Simulation summary

ordered HgTe<sub>0.25</sub>S<sub>0.75</sub> [Pmn2<sub>1</sub>] / r2SCAN+rVV10 / shortest Hg–S bond length: 2.54 Å / shortest Hg–Te bond length: 2.80 Å
wurtzite-stannite Cu<sub>2</sub>CdSiSe<sub>4</sub>(010) surface, outermost layer 2 Se, subsurface 2 Cu / r2SCAN / surface energy γ: 0.19 J m-2
InSiS<sub>3</sub>(2-1-15) surface [P-31m], outermost layer S (out of In<sub>2</sub>S<sub>6</sub>), subsurface 3 S (out of In<sub>2</sub>S<sub>6</sub>), Si, In<sub>2</sub>S<sub>3</sub> (out of In<sub>2</sub>S<sub>6</sub>), Si, Si, In<sub>2</sub>S<sub>5</sub> (out of In<sub>2</sub>S<sub>6</sub>) and Si, from the bulk band edges / HSE06 / electron affinity (EA): 5.18 eV
bixbyite Y<sub>2</sub>O<sub>3</sub>, vacancy-mediated lanthanum diffusion on the yttrium sublattice, triply negative / r2SCAN / three-dimensional migration energy: 2.73 eV / maximum E<sub>saddle</sub> among steps that move the dopant: 2.32 eV
CuTi<sub>2</sub>O<sub>2</sub>(PO<sub>4</sub>)<sub>2</sub>(100) surface [P2<sub>1</sub>/c], outermost layer half a layer of Cu, subsurface O, from the bulk band edges / HSE06 / ionisation energy: 9.22 eV
Sr-In-Ga compound Sr<sub>2</sub>InGa<sub>2</sub> [C2/m], (20-1)-oriented surface, outermost layer Sr, subsurface SrGa / r2SCAN / workfunction: 2.53 eV
Rh<sub>2</sub>O<sub>3</sub>(II), (001)-oriented surface, outermost layer half a layer of O, subsurface O and Rh / r2SCAN / calculated surface gap: 0.00 eV
C<sub>8</sub>H<sub>18</sub>Cu<sub>3</sub>N<sub>12</sub>O<sub>6</sub>S<sub>2</sub>(001) surface [P-1], outermost layer H, subsurface H, H, C and N / r2SCAN+rVV10 / average surface stress (f<sub>xx</sub> + f<sub>yy</sub>)/2 (positive in tension): 0.0 N/m
zinc aluminum sulfide ZnAl<sub>2</sub>S<sub>4</sub> [Fd-3m], iron on the zinc site, growth conditions giving the lowest defect formation energy / r2SCAN with HSE06 band edges / charge-state +3 formation energy (E<sub>F</sub> at the VB maximum): -0.36 eV / charge-state +1 formation energy (E<sub>F</sub> at the VB maximum): -1.33 eV / charge-state 0 formation energy (E<sub>F</sub> at the VB maximum): 0.00 eV / charge-state -1 formation energy (E<sub>F</sub> at the VB maximum): 2.77 eV
S2I2O11 [P21/c], Cl on O's site, site 4e at 0.08 0.67 0.68, in equilibrium with the phases into which the crystal would decompose / r2SCAN+rVV10 with HSE06 band edges / ΔH<sub>f</sub> (E<sub>F</sub> = E<sub>VBM</sub> + E<sub>g</sub>/2): 1.63 eV
Hf3B4 [Immm], (101) surface, ending in half a plane of B over Hf and B / r2SCAN / workfunction: 4.00 eV
calcium gallium arsenide CaGa<sub>2</sub>As<sub>2</sub> [R-3m], germanium on the arsenic site / r2SCAN with HSE06 band edges (remark: Its formation energy is below zero at every Fermi level, so either the crystal takes up this defect in bulk, or a competing phase that would limit it isn't listed) / (0/−) charge transition level above the VBM: 0.01 eV / (0/−) charge transition level below the CBM: 0.39 eV
mercury phosphide HgP<sub>2</sub> [R3m], (0001)-oriented surface, outermost layer Hg, subsurface P, from the bulk band edges / r2SCAN+rVV10 / ionisation energy: 5.28 eV
Cu<sub>5</sub>O<sub>2</sub>(PO<sub>4</sub>)<sub>2</sub>(001) surface [P-1], outermost layer 2 O, subsurface Cu / r2SCAN / surface energy γ: 0.46 J m-2
Pb5Ti5O14 [P1] / r2SCAN / mean atomic volume: 14.0 Å3/atom
θ-Al<sub>2</sub>O<sub>3</sub>, magnesium on the aluminum site next to a vacant oxygen site / HSE06 / metastable (+/0) charge transition level above the VBM: 4.00 eV / metastable (+/0) charge transition level below the CBM: 2.57 eV / metastable (0/−) charge transition level above the VBM: 3.53 eV / metastable (0/−) charge transition level below the CBM: 3.04 eV